Simulation summary

Formula	Space group	Method	Result
tetragonal SrRhGeN	P4/nmm	r2SCAN meta-GGA	electrons per atom (filled shells, Rh 4d) 8.5; band centre from the Fermi level (filled shells, Rh 4d) -2.79 eV; electrons per atom (filled shells, Ge 4s) 1.2; band centre from the Fermi level (filled shells, Ge 4s) -9.49 eV; electrons per atom (filled shells, Ge 4p) 2.3; band centre from the Fermi level (filled shells, Ge 4p) -4.06 eV
tetragonal SrPdPtSn₂	P4/nmm	r2SCAN meta-GGA	electrons per atom (filled shells, Sn 5p) 2.9; band centre from the Fermi level (filled shells, Sn 5p) -3.03 eV
tetragonal YZrAs	P4/nmm	r2SCAN meta-GGA	electrons per atom (filled shells, As 4p) 3.8; band centre from the Fermi level (filled shells, As 4p) -3.72 eV
tetragonal Cs₂Ag₂Br₅	P4/mmm	r2SCAN+rVV10	electrons per atom (filled shells, Cs 5p) 6.0; band centre from the Fermi level (filled shells, Cs 5p) -7.18 eV; electrons per atom (filled shells, Ag 4d) 9.7; band centre from the Fermi level (filled shells, Ag 4d) -3.16 eV; electrons per atom (filled shells, Br 4p) 5.6; band centre from the Fermi level (filled shells, Br 4p) -1.94 eV
rhombohedral Hf₃NbS₈	R3̄m	r2SCAN+rVV10	electrons per atom (filled shells, Hf 5d) 2.7; electrons per atom (filled shells, Nb 4d) 3.8; electrons per atom (filled shells, S 3p) 4.5; band centre from the Fermi level (filled shells, S 3p) -3.51 eV
monoclinic C₁₂H₇N₃OS	Cc	r2SCAN+rVV10	electrons per atom (filled shells, C 2p) 2.7; band centre from the valence band top (filled shells, C 2p) -4.95 eV; electrons per atom (filled shells, H 1s) 0.7; band centre from the valence band top (filled shells, H 1s) -5.58 eV; electrons per atom (filled shells, O 2p) 4.6; band centre from the valence band top (filled shells, O 2p) -3.64 eV
SrAgAu10	Pmmm	r2SCAN meta-GGA	electrons per atom (filled shells, Ag 4d) 9.9; band centre from the Fermi level (filled shells, Ag 4d) -3.95 eV; electrons per atom (filled shells, Au 5d) 9.8; band centre from the Fermi level (filled shells, Au 5d) -4.42 eV
tetragonal MgNbPd₆	P4/mmm	r2SCAN meta-GGA	electrons per atom (filled shells, Nb 4d) 3.9; band centre from the Fermi level (filled shells, Nb 4d) -3.16 eV; electrons per atom (filled shells, Pd 4d) 9.3; band centre from the Fermi level (filled shells, Pd 4d) -2.89 eV